First-principles data

We ran r²SCAN+rVV10 on rhombohedral NpB6O12 in R-3 and found that its shear modulus is 26 GPa and its E is 66 GPa.

We ran r²SCAN on alpha-ThSi2-type lanthanum disilicide in I41/amd and found that its shear modulus is 42 GPa and its E is 107 GPa.